According to r2SCAN meta-GGA, ThMnCu₄ (space group F-43m) has a magnetization M of 0.00 μB/atom.
At the r2SCAN meta-GGA level, Mg6Ti9N16 (space group P2/m) shows a magnetization M of 0.00 μB/atom.
According to HSE06 hybrid DFT, TlReO₄ (space group I4₁/a) has a magnetization M of 0.00 μB/atom.
According to r2SCAN meta-GGA, Ti2CSb (space group R-3m) has a magnetization M of 0.00 μB/atom.